Task: estimate the DFT (r2SCAN) result for monoclinic HfTi₇Si₇Ge in Pm ((001) biaxial strain, ε = +4.5%).
Answer: largest Ge–ligand distance in the first coordination shell 2.854 Å and strain component in the direction normal to (001) -2.342 %

Task: estimate the DFT (r2SCAN) result for cubic Tl₂DyCuCl₆ in Fm3̄m (at the lattice parameters of Cs₂DyCuCl₆).
Answer: density of states within about 0.2 eV of the Fermi energy 0.769 states/eV per atom, electron spin polarization in an energy window around EF -100 % and largest local spin magnetic moment μ_spin 4.667 μB

Task: estimate the revPBE result for orthorhombic BiSeCl in Pnma (remark: doubtful: it includes the strain energy of another functional's geometry).
Answer: formation energy per atom -0.6 eV/atom

Q: What does DFT (r2SCAN) give for rhombohedral BiSbCr₂O₆ in R3?
A: The magnetic moment is 0.6 μB/atom.